Simulation summary

| Crystal | Symmetry | Case | Method | VBM depth below vacuum [eV] |
|---|---|---|---|---|
| BaZnF4 | Cmc21 | (100) surface, ending in BaZnF4 over BaZnF4, from the bulk band edges | HSE06 hybrid DFT | 7.8 |
| La$_5$CuTi$_2$O$_7$S$_5$ (001) surface | Pnma, no. 62 | terminated by S over half a plane of La, LaS and O, from the bulk band edges | r2SCAN meta-GGA | 4.9 |
| Sr$_2$InAlS$_5$ (010) surface | Cmc2$_1$, no. 36 | terminated by InS over S, from the bulk band edges | r2SCAN meta-GGA | 6.2 |
| GaAl(BO$_3$)$_2$ (01$\bar{1}$2) surface | R$\bar{3}$, no. 148 | terminated by half a plane of B$_2$O$_2$ over 2 O, from the bulk band edges | HSE06 hybrid DFT | 9.7 |